Calculated properties

M-type GdTaO4 (C2/c), (010) surface / band alignment (HSE06, as a correction to r2SCAN) / HSE06 conduction band offset relative to cubic SiC: 1.62 eV / E_v(cubic SiC) − E_v at the HSE06 level: 1.89 eV / HSE06 barrier height min(Φ_e, Φ_h) from SiC (cubic) for the most stable surface orientation: 1.62 eV
orthorhombic Nb2BaO6 (C2221, orthorhombic), (011) face / band alignment (HSE06, as a correction to r2SCAN) (remark: from the mean of two faces 0.9 eV apart; about 1.0 eV more on a face of like energy) / HSE06 conduction band offset relative to cubic SiC: 1.28 eV
Ca3MoO6 (R-3), (11-20) surface / band alignment (HSE06, as a correction to r2SCAN) (remark: from the mean of two faces 0.7 eV apart) / HSE06 conduction band offset relative to cubic SiC: 2.20 eV / E_v(cubic SiC) − E_v at the HSE06 level: -0.41 eV / HSE06 barrier height min(Φ_e, Φ_h) from SiC (cubic) for the most stable surface orientation: -0.41 eV
SnHf3O8 (P2, monoclinic), (001) face, against: SiC / band alignment (HSE06, as a correction to r2SCAN) / HSE06 conduction band offset relative to cubic SiC: 1.52 eV / E_v(cubic SiC) − E_v at the HSE06 level: 1.77 eV / HSE06 minimum band offset with respect to cubic SiC: 1.52 eV
Hf2La2O7 pyrochlore, (110) face / band alignment (HSE06, as a correction to r2SCAN) / HSE06 conduction band offset relative to cubic SiC: 3.62 eV / E_v(cubic SiC) − E_v at the HSE06 level: 0.10 eV / HSE06 barrier height min(Φ_e, Φ_h) from SiC (cubic) for the most stable surface orientation: 0.10 eV
fergusonite NbLaO4 (C2/c, monoclinic), (010) face / band alignment (HSE06, as a correction to r2SCAN) / HSE06 conduction band offset relative to cubic SiC: 1.80 eV / E_v(cubic SiC) − E_v at the HSE06 level: 1.30 eV / HSE06 barrier height min(Φ_e, Φ_h) from SiC (cubic) for the most stable surface orientation: 1.30 eV
monoclinic HfO2, (11-1) face / band alignment (HSE06, as a correction to r2SCAN) / HSE06 conduction band offset relative to cubic SiC: 2.13 eV / E_v(cubic SiC) − E_v at the HSE06 level: 1.36 eV / HSE06 barrier height min(Φ_e, Φ_h) from SiC (cubic) for the most stable surface orientation: 1.36 eV
CaTe2O5 (P21/c, monoclinic), (100) face / band alignment (HSE06, as a correction to r2SCAN) / HSE06 conduction band offset relative to cubic SiC: 1.46 eV / E_v(cubic SiC) − E_v at the HSE06 level: 1.03 eV / HSE06 barrier height min(Φ_e, Φ_h) from SiC (cubic) for the most stable surface orientation: 1.03 eV